According to RPBE//r²SCAN+rVV10, the reaction SiH4 → SiH3* + H* (dissociative adsorption) on bare TiN(100) (1.16 nm² cell) (remark: r2SCAN+rVV10 missed its lab check on barriers; its electronic state is in doubt) has a transition-state energy relative to the adsorbed state of 0.67 eV, a transition state energy with respect to the isolated reactants of 0.96 eV, a barrier for the reverse reaction of 0.43 eV and an energetic span of the reaction path (largest rise from any state to a later one) of 0.96 eV. At the r²SCAN+rVV10 level, the band of the rock of CH3 bonded to N (mixed with the antisymmetric deformation of CH3 bonded to N; the highest in wavenumber of 3 such; one mode per cell) at the reacting site after the step O-H* + Mo(NtBu)2(NMe2)2 → O-Mo(NtBu)2(NMe2)* + HNMe2 on α-cristobalite SiO2(101) with a single-silanol density of 4.9 nm⁻² (cell covering 1.6 square nanometres) (remark: the product may have lower forms) shows an assigned motion's contribution to the vibrational band of 57 %. According to r²SCAN+rVV10, the etch step (*Si)GeCl3 + HCl(g) → *SiH + GeCl4(g) (HCl breaking the last Ge-Si back bond) on Si(111) surface with each topmost Si atom bonded to one H atom (computational cell spanning 1.15 nm² in the surface plane) (remark: this method missed its lab check on barriers) has an intrinsic activation barrier (referenced to the adsorbed reactants) of 2.40 eV, a barrier height relative to the separated reactants of 2.16 eV, a reverse activation barrier with respect to the adsorbed final state of 2.27 eV and a ΔE_overall (maximum of later-state minus earlier-state energy, incl. desorption) of 2.40 eV. At the DFT-r2SCAN level, an O atom (bonded to 2 In, 1 Ga and 1 Zn at 1.86 to 2.30 Å) in low-density amorphous InGaZnO4 (5.53 g/cm³) (defect-free, melt-quenched sample 2) (remark: such values missed their lab check; a learned potential made the glass) shows a ¹⁷O quadrupole coupling C_Q (eQV_zz/h) of -0.87 MHz and a quadrupolar asymmetry of 0.80.